According to HSEsol, CuPS [Imm2, #44] has a calculated least direct gap of 1.05 eV and a density of 4.15 g/cm³.
According to r2SCAN+rVV10, trigonal dilithium hexafluorozirconate has a density of 3.75 g/cm³, an energy above competing phases of 7 meV/atom and a cohesive energy of 5.34 eV/atom.
According to DFT-HSE06, Cs2LiAuCl6 [C2/m, #12] has a calculated band gap of 1.78 eV.
At the r2SCAN+rVV10, harmonic level, Pt3S2Br2 [Immm, #71] shows a lowest optical phonon at Γ (negative if imaginary) by r2SCAN of 20 cm⁻¹, a highest phonon at Γ without the LO shift by r2SCAN of 490 cm⁻¹, a lowest phonon among the waves that double the cell (negative if imaginary) by r2SCAN of -4 cm⁻¹ and a top of the phonon spectrum by r2SCAN of 490 cm⁻¹.
According to r2SCAN+U, Fe2GeO5 [Cc, #9] has a largest altermagnetic splitting of 0.20 eV, a mean altermagnetic splitting of 0.047 eV and a lead of the best altermagnetic order over the best other of 30.9 meV per magnetic atom.
At the r2SCAN+U level, AgWF8 [P21] shows a volume of 16.5 Å³/atom.
According to DFT-r2SCAN, Cd2Cr3RhSe8 [C2/c, #15] has a net moment of 0.64 μB/atom.
According to r2SCAN+rVV10, BiC6F3 [P1, #1] (spin-unpolarized) has a volume of 11.3 Å³/atom.
At the DD-r2SCANH with spin-orbit coupling level, Ca3TeO6 [R-3] shows a calculated band gap of 6.66 eV.
At the r2SCAN+rVV10 level, CsSnBr2Cl [Pnma, #62] shows a density of 4.07 g/cm³, an energy above competing phases of 8 meV/atom and a cohesive energy of 3.15 eV/atom.
At the r2SCAN+U level, K2FeIO6 [P-3m1] shows a largest atomic moment of 3.99 μB, a magnetisation of 0.00 T and a lead of parallel spins over the best other order of -13 meV per magnetic atom.
According to DFT-r2SCAN, LiBa2PuO6 [Fm-3m, #225] has a volume of 14.5 Å³/atom.
At the r2SCAN+rVV10 level, K3SbS2F4 [P1, #1] shows an energy of formation of -2.16 eV/atom.
According to DFT-r2SCAN, CaWN2 [P63/mmc, #194] has a density of 9.34 g/cm³, an energy above competing phases of 11 meV/atom and a cohesive energy of 5.99 eV/atom.
At the r2SCAN+rVV10 level, Hf5Sn2S12 [C2/m, #12] shows an energy of formation of -1.52 eV/atom.
At the r2SCAN+U level, CuCoF6 [P2/c, #13] shows a volume of 11.5 Å³/atom.
At the r2SCAN+rVV10 level, Mg2ZrI6 [P-3m1, #164] shows a largest atomic moment of 0.97 μB, a magnetisation of 0.00 T and a lead of parallel spins over the best other order of -66 meV per magnetic atom.
At the r2SCAN+rVV10 level, Tl2ZnSiTe4 [I-42m] shows a net moment of 0.00 μB/atom.
At the DFT-r2SCAN level, Cr2WN4 [Fd-3m, #227] shows an energy of formation of -0.69 eV/atom.
According to r2SCAN+U, molybdic oxide [Ima2, #46] has a density of 4.37 g/cm³ and an energy above competing phases of 42 meV/atom. In experiments on MoO3 (orthorhombic, Pnma), the density is 4.692 g/cm³.
At the r2SCAN+D4 level, (P3N3Br6)(Br2) [Cm, #8] shows an energy of formation of -0.33 eV/atom.
According to DFT-r2SCAN, TiFeAs [Pnma, #62] has a net moment of 0.00 μB/atom.
At the DD-RSH-CAM with spin-orbit coupling level, ZnInPS [I212121] shows a calculated band gap of 2.08 eV.
According to r2SCAN+rVV10, KLa2CuTe6 [C2/c, #15] (remark: the crystal is unstable) has an energy given off on taking up O2 of 8.56 eV per molecule.